DFT results

Calculations on a SnS-type SiGeSeTe monolayer with Si and Se on top and Ge and Te on the bottom (uniform polarization reversal at fixed lattice, s is the path length over all atoms) with r2SCAN+rVV10 (remark: not checked against measurements) yield a polar displacement of the metals along the armchair axis at s = 1.43 Å of -0.39 Å, a polar displacement of the metals along the armchair axis at s = 1.64 Å of -0.49 Å and a polar displacement of the metals along the armchair axis at s = 1.84 Å of -0.57 Å.